{"formula": "bare Ag(111)", "case": "ordered monolayer of the thiol C8H18S (R-SH → RS* + ½ H2, R = octyl), 5.56 molecules per nm², 2 per cell", "xc": "optB88-vdW on rev-vdW-DF2 geometries", "remark": "this kind of calculation missed its lab check; without the metal adatoms that real thiolates bind; such changes were mostly too negative; noisy by about 0.05 eV", "change in work function on coating [eV]": -0.90}
{"formula": "reactant complex of the gas-phase ligand exchange SiH3N(CH3)2 + AlI3 → SiH3I + Al(N(CH3)2)I2", "case": "total electron spin 0", "xc": "ωB97X-D3(BJ)", "Si-N distance (bond that the reaction breaks) [Å]": 1.82, "Si-N Mayer bond order (bond that the reaction breaks)": 0.83, "Al-I distance (bond that the reaction breaks) [Å]": 2.48, "Al-I Mayer bond order (bond that the reaction breaks)": 1.11, "Si-I distance (bond that the reaction forms) [Å]": 3.64, "Si-I Mayer bond order (bond that the reaction forms)": 0.05}
{"formula": "electron-attachment-induced fragmentation of vapor-phase GaCl(OH)2 into Ga(OH)2⁻ and neutral Cl", "xc": "CCSD(T)//ωB97X-D3(BJ)", "remark": "not checked against measurements", "thermochemical threshold energy at 0 K [eV]": 2.22}
{"formula": "bare Ru(0001)", "case": "C atom (in C4H11OSi; bonded to 3 H and Si) of reacted SiMe3(OEt) (split into C4H11OSi (on Ru) and CH3 (on Ru)), coverage 0.99 per nm²", "xc": "RPBE ΔSCF on r2SCAN+rVV10 geometries", "remark": "its lab check passed, but had no case like this; other products may be lower", "core-level C 1s binding energy (from the Fermi level, calibrated to one measured line) [eV]": 283.44}
{"formula": "HfO2 in the tetragonal P42/nmc structure with Mn replacing 9.38% of the cations, charge-balanced by vacancies on 4.69% of the O sites", "case": "relaxed lattice parameters and positions (zero stress), one Hf29Mn3O61 SQS, no configurational averaging", "xc": "r2SCAN+rVV10", "remark": "not checked against measurements; the tetragonal cell is distorted, and is tetragonal only on average", "calculated band gap (counting any defect levels) [eV]": 2.38}
{"formula": "SiMe3(OMe) adsorbed on Ir(111), with a quarter layer of O in fcc hollows (2×2)", "case": "coverage 0.98 per nm², intact", "xc": "vdW-DF2", "remark": "not checked against measurements; a bond of the surface opens", "adsorption energy (negative if bound) [eV]": -0.27}
{"formula": "a-In2O3", "case": "O atom (neighbours In at 2.13 Å (which has 5 O), In at 2.24 Å (5 O), In at 2.29 Å (5 O), In at 2.52 Å (6 O); 2.71 Å from the defect) at an O vacancy (charge +2; the missing O was bonded to 3 In; nearest metals In at 2.2 Å, In at 2.4 Å, In at 2.6 Å, In at 3.2 Å and In at 3.6 Å), convolved with a 1 eV broadening function, energies calibrated on the observed peak of ZnO", "xc": "LAK with a full core hole on r2SCAN geometries", "remark": "not checked against measurements; a learned potential made the glass", "peak cross-section of the O K-edge absorption (1st of 5 peaks) [Mb]": 0.99, "peak cross-section of the O K-edge absorption (2nd of 5 peaks) [Mb]": 0.77, "peak cross-section of the O K-edge absorption (3rd of 5 peaks) [Mb]": 0.65, "peak cross-section of the O K-edge absorption (4th of 5 peaks) [Mb]": 0.38, "peak cross-section of the O K-edge absorption (5th of 5 peaks) [Mb]": 0.40}
{"formula": "non-crystalline SiO2 carrying 4.1 OH per nm² of surface", "case": "Ta atom (in Cl3Ta; bonded to 3 Cl, and to 2 O of the surface) of the adsorbed product of the step O-H* + O-TaCl4* → (O)2TaCl3* + HCl (earlier: TaCl5 binds at O-H and loses Cl as HCl), coverage 0.69 × 10¹⁴ cm⁻²", "xc": "r2SCAN ΔSCF on r2SCAN+rVV10 geometries", "remark": "its lab check passed, but had no case like this; one small patch, and a learned potential made the glass; the surface is metastable, as it has a lower form; its calibration, in a metal, may not carry over; the product may have lower forms; less sure for a transition metal in a compound", "core-level Ta 4f7/2 binding energy (from the vacuum level of the adsorbate-free surface, calibrated to one measured line) [eV]": 33.24}
{"formula": "wurtzite GaN co-doped with Mg (4.17% of cation sites) and Ge (4.17% of cation sites)", "case": "relaxed lattice parameters and positions (zero stress), one Ga44Mg2Ge2N48 SQS, no configurational averaging", "xc": "r2SCAN+rVV10", "effective coordination number of Ga": 4.0, "mean bond length of Ga [Å]": 1.944, "effective coordination number of Mg": 4.0, "mean bond length of Mg [Å]": 2.036, "effective coordination number of Ge": 4.0, "mean bond length of Ge [Å]": 1.878}
{"formula": "single H atom bound to the Si-terminated tetragonal MoSi2(112) slab already carrying 9.7 N adatoms per nm²", "case": "lateral cell area: 1.24 nm²", "xc": "rev-vdW-DF2", "remark": "the surface itself rearranges; the layer rearranges into a lower form than its reference; may include a further rebuilding of the surface", "shortest bond from adsorbate H to surface Si [Å]": 1.49}
{"formula": "gaseous RhMe", "case": "name: methylrhodium", "xc": "ωB97M-V//ωB97X-D3(BJ)", "remark": "not checked against measurements; a ground state's spin is unsure", "vertical ionization energy [eV]": 7.76, "adiabatic ionization energy [eV]": 7.68, "vertical electron affinity [eV]": 0.77, "adiabatic electron affinity [eV]": 0.80}
{"formula": "amorphous Ga2O3", "case": "Ga atom (bonded to 5 O; 3.46 Å from the defect) at interstitial H (charge -1; as a hydroxyl; nearest metals Ga at 2.4 Å, Ga at 2.5 Å, Ga at 2.5 Å, Ga at 2.6 Å and Ga at 2.7 Å)", "xc": "DFT (r2SCAN)", "remark": "such values missed their lab check; a learned potential made the glass; metals trap two of the electrons, and in HSE06 such forms are almost never as stable as charge +1; includes a lasting rearrangement of the glass", "quadrupole coupling C_Q of ⁷¹Ga [MHz]": 16.3, "field-gradient asymmetry η": 0.83}
{"formula": "gas-phase reaction ZnH(hmds) → Zn + SiMe3(NHSiMe3)", "case": "hmds: bis(trimethylsilyl)amido", "xc": "ωB97M(2)//PBE0-D3(BJ)", "remark": "not checked against measurements", "activation enthalpy at 298 K (one step) [kJ/mol]": 296.7}
{"formula": "gas-phase reaction WO2(OEt)2 → WO2(OEt) + OEt", "xc": "a collision-limit estimate on r2SCAN-D4//PBE0-D3(BJ)", "remark": "not checked against measurements", "log10 of an upper bound on the high-pressure rate constant in s⁻¹ (200 °C)": -28.0, "log10 of an upper bound on the high-pressure rate constant in s⁻¹ (300 °C)": -19.6, "log10 of an upper bound on the high-pressure rate constant in s⁻¹ (400 °C)": -13.7}
{"formula": "monoclinic zirconium(IV) oxide", "case": "substitutional osmium on the zirconium site, total magnetic moment 2 μB for q = 0 and 1 μB for q = -1", "xc": "DFT (r2SCAN)", "remark": "the host also self-traps holes; such barriers missed their lab check, and real ones can be far lower", "Marcus capture barrier (hole capture at charge -1) [eV]": 1.56}
{"formula": "IGZO", "sg": "#160", "case": "substitutional sodium on the indium site, modeled as ordered, q = -2 defects at 1E20/cm³, no phonon scattering by electrons or holes", "xc": "HSE06 (partly with r2SCAN force constants) + T-matrix and Boltzmann transport", "remark": "the same calculation in r2SCAN missed its lab check on dopants that give free carriers; the defect's scattering is probably a little low; the change in the bonds probably reaches beyond the atoms calculated; the real, disordered material conducts heat much less well", "lattice thermal conductivity at 300 K (perpendicular to c) [W/(m K)]": 23.5, "lattice thermal conductivity at 300 K (along c) [W/(m K)]": 17.6}
{"formula": "rock salt AlN with compensating vacancies on 4.17% of the cation sites and compensating vacancies on 4.17% of the N sites", "case": "stress-free, Al46N46 cell", "xc": "DFT (PBEsol)", "lattice constant a [Å]": 4.057}
{"formula": "wurtzite AlN with 16.7% Y on the cation sublattice", "case": "zero stress, single Al40Y8N48 SQS, lowest-energy unconstrained switching path found, 48 f.u. reversed", "xc": "r2SCAN+rVV10", "remark": "not checked against measurements", "switching barrier [meV per formula unit]": 62.7}
{"formula": "alpha-aluminum(III) oxide", "sg": "#167", "case": "substitutional bromine on the oxygen site, defect charge of +1", "xc": "HSE06 (partly with r2SCAN force constants) + T-matrix", "remark": "not checked against measurements; the defect's scattering is probably a little low; a weak resonance can come from the cell's size", "resonant phonon-scattering frequency [THz]": 4.0}
{"formula": "monoclinic hafnium(IV) oxide", "case": "substitutional tellurium on the oxygen site, O site in a shell of 4 Hf, mean radius 2.20 Å, charge states +3 and +2 with net moments of 1 μB and 0 μB respectively, the +2 state being metastable", "xc": "DFT (r2SCAN)", "remark": "it has rearranged away from the named sites; one charge is never the lowest (negative U); such barriers missed their lab check, and real ones can be far lower", "Marcus capture barrier (electron capture at charge +3) [eV]": 0.67}
{"formula": "aqueous conversion of HSO3⁻ (singlet, protonated at O) to HSO3⁻ (singlet, protonated at S)", "case": "ligand, in any protonation state: sulfite", "xc": "ωB97M-V/SMD//B3LYP-D4 with 12 explicit outer waters and a learned potential's vibrations", "remark": "not checked against measurements; unsure by about 10 kJ/mol", "standard Gibbs energy change at 25 °C [kJ/mol]": 15.0}
{"formula": "hydroxylated anatase TiO2(001), with 4.7 terminal OH per nm², after adsorbing 3.1 HCl per nm²", "case": "1.28 nm² cell", "xc": "r2SCAN+rVV10", "number of broken back bonds in the cell": 0.0}
{"formula": "extra Zn atom in amorphous SiOₓ with x = 1.75", "case": "q = 0, average of the lowest-energy sites of the cells", "xc": "HSE06 on r2SCAN geometries", "remark": "not checked against measurements; the glass is a bond-switching model", "solution energy (against a free Zn atom) [eV]": 0.07}
{"formula": "CHOH on Mo(110) in the presence of preadsorbed Cp (2.3 × 10¹⁴ cm⁻²)", "case": "lateral cell area: 1.75 nm²", "xc": "rev-vdW-DF2", "net Bader charge on the adsorbate [e]": -0.84, "work function change on adsorption [eV]": 0.08, "highest harmonic wavenumber of the adsorbate [cm-1]": 3470}